Computed values

Formula & Space group & Case & Functional & Result \\
\hline
Sc2Y2AlN5 & R3m & +2.25% biaxial strain in the (0001) plane & GGA-PBE & theoretical smallest valence-to-conduction band gap at the same k-point 1.143 eV \\
BaSnO2S & P4/mmm & at 2.5 GPa & GGA-PBE & N(E$_{F}$) 0.127 states/eV per atom \\